Computed values

When N2 Se3 Tb4 in C2/m, no. 12 is calculated with r2SCAN meta-GGA, the mean Tb on-site force constant is 181 N/m, the mean N on-site force constant is 197 N/m and the mean Se on-site force constant is 101 N/m.

When O12 Sb5 Y1 in R-3m, no. 166 is calculated with r2SCAN meta-GGA, the mean Y on-site force constant is 92 N/m, the mean Sb on-site force constant is 491 N/m and the mean O on-site force constant is 234 N/m.

We ran r2SCAN meta-GGA on hexagonal Laves phase FeBe2 and found that its mean Fe on-site force constant is 193 N/m and its mean Be on-site force constant is 173 N/m.

When praseodymium thorium sulfide (Pr2ThS5) in Pnma, no. 62 is calculated with r2SCAN meta-GGA, the mean Pr on-site force constant is 108 N/m, the mean Th on-site force constant is 197 N/m and the mean S on-site force constant is 103 N/m.

When potassium barium tantalum oxide (K2BaTa2O7) in I4/mmm, no. 139 is calculated with r2SCAN meta-GGA, the mean K on-site force constant is 46 N/m, the mean Ba on-site force constant is 143 N/m, the mean Ta on-site force constant is 491 N/m and the mean O on-site force constant is 195 N/m.

We ran r2SCAN+rVV10 on CsBrF in I4/mmm and found that its mean Cs on-site force constant is 38 N/m, its mean Br on-site force constant is 85 N/m and its mean F on-site force constant is 35 N/m.

We ran r2SCAN+rVV10 on mackinawite (FeS) and found that its mean Fe on-site force constant is 162 N/m and its mean S on-site force constant is 148 N/m.

We ran r2SCAN meta-GGA on ordered Ta1.8Nb0.2O5 in I-4, no. 82 and found that its mean Ta on-site force constant is 531 N/m, its mean Nb on-site force constant is 709 N/m and its mean O on-site force constant is 245 N/m.

We ran r2SCAN meta-GGA on GaCrSe3 in Pnma and found that its mean Ga on-site force constant is 163 N/m, its mean Cr on-site force constant is 160 N/m and its mean Se on-site force constant is 133 N/m.

When MgCo2SbO6 in R3 is calculated with r2SCAN+U, the mean Mg on-site force constant is 156 N/m, the mean Co on-site force constant is 318 N/m, the mean Sb on-site force constant is 586 N/m and the mean O on-site force constant is 240 N/m.

When half-Heusler DyPtBi is calculated with r2SCAN meta-GGA, the mean Dy on-site force constant is 134 N/m, the mean Pt on-site force constant is 106 N/m and the mean Bi on-site force constant is 132 N/m.

We ran r2SCAN meta-GGA on indium niobium oxide (InNbO4) in C2/m, no. 12 and found that its mean In on-site force constant is 282 N/m, its mean Nb on-site force constant is 552 N/m and its mean O on-site force constant is 226 N/m.

When O12 Sc6 Te1 in R-3, no. 148 is calculated with r2SCAN meta-GGA, the mean Sc on-site force constant is 246 N/m, the mean Te on-site force constant is 751 N/m and the mean O on-site force constant is 219 N/m.

We ran r2SCAN meta-GGA on TaFeSi in Pnma and found that its mean Ta on-site force constant is 221 N/m, its mean Fe on-site force constant is 180 N/m and its mean Si on-site force constant is 247 N/m.

When barium indium oxide (BaIn2O4) in Pnma, no. 62 is calculated with r2SCAN meta-GGA, the mean Ba on-site force constant is 141 N/m, the mean In on-site force constant is 230 N/m and the mean O on-site force constant is 145 N/m.

When Y2Al3Si2 in C2/m is calculated with r2SCAN meta-GGA, the mean Y on-site force constant is 151 N/m, the mean Al on-site force constant is 87 N/m and the mean Si on-site force constant is 144 N/m.